Computed values

vdW-DF-cx run on Y2RuNi3Ga4 in P-4m2, neutral Ru-on-Y antisite, 30-atom cell, from the pure elements (remark: doubtful: it includes the strain energy of another functional's geometry) finished: defect formation energy = 4.10 eV
MEAM (force field) run on Co1 Mn2 Ni1 in C2/m, monoclinic finished: VRH shear modulus G = 58.55 GPa, modulus of elasticity (Hill average) = 157.1 GPa, frequency of the highest optical mode at Γ in the computed cell = 264.8 cm^-1, energy of mixing ΔE_mix (reference states: MnCo and MnNi, both in space group Pmma) = 0.500 meV/atom, Poisson's ratio (Voigt–Reuss–Hill average) = 0.342, longitudinal sound speed in the polycrystalline material = 5.465 km s⁻¹